Calculations on an O atom (neighbours Ga at 1.84 Å (which has 4 O), Zn at 1.93 Å (4 O), Zn at 2.05 Å (4 O); 2.95 Å from the defect) at an O vacancy (charge 0; the missing O was bonded to 1 Ga and 3 Zn; nearest metals Zn at 1.7 Å, Zn at 1.8 Å, Ga at 1.8 Å, Zn at 2.6 Å and In at 3.4 Å) in InGaZnO₄ in the amorphous phase (1 eV broadening, energy scale calibrated to ZnO's measured peak) with r2SCAN with half a core hole (remark: such values missed their lab check; a learned potential made the glass) yield an onset of the O K-edge absorption (where the cross-section reaches 0.25 Mb) of 532.25 eV, a centroid of the O K-edge absorption (over 528 to 548 eV) of 538.60 eV, a peak energy of the O K-edge absorption (1st of 3 peaks) of 534.6 eV, a peak energy of the O K-edge absorption (2nd of 3 peaks) of 536.3 eV and a peak energy of the O K-edge absorption (3rd of 3 peaks) of 543.7 eV.